First-principles data

formula; symmetry; system; theory; result
orthorhombic Cl (chlorine); Fmmm; at 2 GPa; r2SCAN+D3(BJ); lowest optical phonon at the zone centre (negative if imaginary) -58.20 cm⁻¹
LuWO4; P2/c; at 20 GPa; r2SCAN meta-GGA; lowest optical phonon at the zone centre (negative if imaginary) 112.6 cm⁻¹
orthorhombic IrAsTe; Pmn21; +1% biaxial strain in the (100) plane; r2SCAN meta-GGA; lowest optical phonon at the zone centre (negative if imaginary) 98.19 cm⁻¹
tetragonal B5N2P2As; I-4m2; -; BEEF-vdW; lowest optical phonon at the zone centre (negative if imaginary) 158.7 cm⁻¹
tetragonal CaRu2GeP; I4mm; -; DFT (PBEsol); "lowest optical phonon at the zone centre (negative if imaginary) 158.6 cm⁻¹; resistivity from phonons at 300 K (in the basal plane) 27.78 μΩ cm; resistivity from phonons at 300 K (along c) 19.94 μΩ cm; electron-phonon coupling constant λ 0.322; electrons' mean free path at 300 K 6.634 nm"
monoclinic FeCr2S4 (iron chromium sulfide); C2/m; at 3 GPa; PET-OMat-S (machine-learned potential); lowest optical phonon at the zone centre (negative if imaginary) 134.1 cm⁻¹
orthorhombic gold copper antimonide (AuCuSb2); Amm2; -; DFT (PBEsol); "lowest optical phonon at the zone centre (negative if imaginary) 62.37 cm⁻¹; electron-phonon coupling constant λ 0.341; electrons' mean free path at 300 K 12.79 nm"
tetragonal V2Ni3 intermetallic; I4/mmm; -; r2SCAN meta-GGA; lowest optical phonon at the zone centre (negative if imaginary) 125.4 cm⁻¹